Simulation summary

compound; case; functional; remark; log10[uptake rate on W(110) / uptake rate on Si3N4] at 150 °C; log10[uptake rate on W(110) / uptake rate on Si3N4] at 250 °C; log10[uptake rate on W(110) / uptake rate on Si3N4] at 350 °C
bare W(110) vs. amorphous Si3N4, NH2 and NH densities 4.3 and 4.3 nm⁻²; "initial uptake of (diisopropylamino)silane after the inhibitor aniline (100 Pa; a full layer wherever it stays), precursor at 10 Pa"; transition-state theory on rev-vdW-DF2//r2SCAN+rVV10 (no better than guessing on published processes); "this method missed its lab check on sticking probabilities; first steps on ideal surfaces, not a film's selectivity; one patch of a glass that a learned potential made; the slab has a lower form; this approach missed its lab check on selectivity; uptake on Si3N4 may be too low; uptake on W(110) may be too high"; 13.3; 12.0; 11.1